Calculated properties

PBEsol on HSE06 geometries gives a Ge dangling bond (backed by two Si and one Ge) (charge 0; spin moment 1 μB; 0.9 Å into the Si0.25Ge0.75 from the interface; nearest its centre are Ge at 0.0 Å, Si at 2.4 Å and Si at 2.4 Å) in a stack of SiO2 on unstrained Si0.25Ge0.75(001) (remark: atoms' shifts narrowly missed their lab check; one small model of the interface; the alloy is an ordered stand-in) an initial-state shift in the 2p binding energy of one germanium atom caused by the defect centered 0.0 Å away of 0.00 eV, a defect-induced Si 2p core-level binding energy shift (initial-state approximation, mean of 2 atoms at 2.4 Å from the defect centre) of 0.00 eV, an initial-state shift in the 2p binding energy of one germanium atom caused by the defect centered 2.5 Å away of -0.01 eV, an initial-state shift in the 1s binding energy of one oxygen atom caused by the defect centered 3.2 Å away of -0.01 eV, a defect-induced O 1s core-level binding energy shift (initial-state approximation, mean of 2 atoms at 3.3 Å from the defect centre) of 0.00 eV and an initial-state shift in the 1s binding energy of one oxygen atom caused by the defect centered 3.6 Å away of -0.01 eV.

PBEsol on HSE06 geometries predicts that a Si vacancy (charge 0; 4.9 Å into the Si0.5Ge0.5 from the interface; nearest its centre are Si at 2.0 Å, Si at 2.0 Å and Ge at 2.1 Å) in a stack of Si0.5Ge0.5 grown pseudomorphically on Si(001) (remark: atoms' shifts narrowly missed their lab check; one small model of the interface) has a defect-induced Ge 2p core-level binding energy shift (initial-state approximation, mean of 3 atoms at 3.9 Å from the defect centre) of -0.07 eV, an initial-state shift in the 2p binding energy of one silicon atom caused by the defect centered 3.9 Å away of -0.06 eV, a defect-induced Si 2p core-level binding energy shift (initial-state approximation, mean of 2 atoms at 4.0 Å from the defect centre) of -0.10 eV, an initial-state shift in the 2p binding energy of one germanium atom caused by the defect centered 4.0 Å away of -0.09 eV and an initial-state shift in the 2p binding energy of one silicon atom caused by the defect centered 4.4 Å away of 0.00 eV.

PBEsol on HSE06 geometries predicts that interstitial H (charge -1; 5.0 Å into the Ge from the interface; nearest its centre are H at 0.0 Å, Ge at 1.6 Å and Ge at 2.5 Å) in a stack of GeO2-covered Ge(001) (remark: atoms' shifts narrowly missed their lab check; one small model of the interface) has an initial-state shift in the 2p binding energy of one germanium atom caused by the defect centered 1.6 Å away of -0.52 eV, a defect-induced Ge 2p core-level binding energy shift (initial-state approximation, mean of 2 atoms at 2.5 Å from the defect centre) of -0.25 eV, an initial-state shift in the 2p binding energy of one germanium atom caused by the defect centered 2.6 Å away of -0.24 eV, a defect-induced Ge 2p core-level binding energy shift (initial-state approximation, mean of 2 atoms at 2.8 Å from the defect centre) of -0.26 eV, a change in Ge 2p binding energy on introducing the defect (initial-state model, single atom, lower in value of 2 kinds of site 2.9 Å from the defect centre) of -0.26 eV and a defect-induced Ge 2p XPS binding energy shift in the initial-state approximation, averaged over the 3 atoms forming the higher-valued of 2 sets located 2.9 Å from the center of the defect of -0.17 eV.